Calculated properties

layer of O adatoms on the Al-terminated (10-11) surface of Ni2Al3, 1.21 nm² cell by optB88-vdW//rev-vdW-DF2 (remark: not checked against measurements; the surface itself rearranges; lies above a mixture of thinner and denser layers in rev-vdW-DF2) => ΔE_f per adsorbate at 8.3 nm^-2 vs. O2(g), mean -4.55 eV, ΔE_f per adsorbate at 10.8 nm^-2 vs. O2(g), mean -4.54 eV
C2H5 adlayer on Al-terminated NiAl(100), 1.0 nm² cell by optB88-vdW//rev-vdW-DF2 (remark: not checked against measurements; a forced packing, past saturation) => E_form per adsorbate (mean, 10.0 nm⁻², reference states CH4(g), H2(g)) 1.36 eV, E_form per adsorbate (mean, 12.1 nm⁻², reference states CH4(g), H2(g)) 2.31 eV
CN adlayer/Al-terminated D0₂₃-ZrAl3(110), 1.47 nm² cell by r2SCAN+rVV10//rev-vdW-DF2 (remark: not checked against measurements; the surface itself rearranges) => average formation energy per adsorbate at a coverage of 4.1 nm⁻², relative to gas-phase CH4, NH3 and H2 2.34 eV, average formation energy per adsorbate at a coverage of 6.8 nm⁻², relative to gas-phase CH4, NH3 and H2 2.42 eV, average formation energy per adsorbate at a coverage of 8.2 nm⁻², relative to gas-phase CH4, NH3 and H2 2.47 eV